Calculated properties

4H-SiC (P63mc) with a substitutional O concentration of 1.3×10²¹/cm³ (2.78% of Si lattice sites) (dopants neutral and periodically repeated, site with 4 C nearest neighbours (hexagonal), cell held at the undoped r2SCAN lattice, Wyckoff site symmetry m, SOC off) was studied in DFT (r2SCAN) (remark: not checked against measurements; another form is close in energy, and other methods may prefer it), where its theoretical ⟨E⟩ − Ev of the majority-spin impurity band in the bandgap equals 0.45 eV, its theoretical onset of the in-gap majority-spin impurity band (VBM set to zero) equals 0.27 eV, its theoretical upper edge of the majority-spin impurity band in the gap, measured from the valence band maximum equals 0.71 eV, its in-gap impurity band filling (majority spin) equals 100 %, its O contribution to the majority-spin impurity band in the band gap equals 21 % and its weight of the majority-spin in-gap impurity band on the neighbors of O equals 45 %.